{"compound": "a-InGaZnO4 (cooling rate 3 K/ps)", "system": "In atom (bonded to 5 O; 3.73 Å from the defect) at interstitial H (charge -1; as H on metal; nearest metals Zn at 1.6 Å, Zn at 1.8 Å, Ga at 3.0 Å, Zn at 3.4 Å and Zn at 3.4 Å)", "method": "HSE06 on r2SCAN geometries", "remark": "such values missed their lab check, which had only other elements; a learned potential made the glass; usually not the lowest form at this charge; includes a lasting rearrangement of the glass", "quadrupole coupling C_Q of ¹¹⁵In [MHz]": 223}